Computed values

With HSE06, we obtain for Er2SnS5 (space group Imm2) (remark: 4f levels left out) a computed Eg of 2.53 eV. Calculations on CuGaSiP2S (space group P31) with r2SCAN+rVV10 yield a total magnetic moment per atom of 0.00 μ_B/atom. With HSE06, we obtain for HgSmCsTe3 (space group Cmcm) (remark: 4f levels left out) a computed lowest direct bandgap of 1.71 eV and a computed Eg (with SOC) of 1.48 eV. With r2SCAN+rVV10, we obtain for a (111) slab of Sr4Sb2Se (space group Cc) (remark: may be polar) a surface energy of 0.71 J m-2. With r2SCAN+rVV10, we obtain for the (20-21) surface of SrIn2As2 (space group P63/mmc) a surface energy of 0.85 J m-2. With r2SCANh, we obtain for Sc7Au8YS16 (space group Pm) a cell volume per atom of 21.2 A^3/atom. With r2SCAN+U, we obtain for V2Mo3O14 (space group C2) a cell volume per atom of 13.2 A^3/atom. With Boltzmann equation in r2SCAN, we obtain for Hg2Ge2AsP3 (space group C2) (remark: without scattering by electrons) a highest-to-lowest directional ratio of lattice thermal conductivity κl at room temperature obtained by solving the BTE with r2SCAN force constants of 1.13, a minimum principal component of κph(300 K) from the BTE at the r²SCAN level of 1.77 W/(m·K) and a directionally averaged lattice thermal conductivity κL at room temperature from the r2SCAN phonon BTE of 1.88 W/(m·K).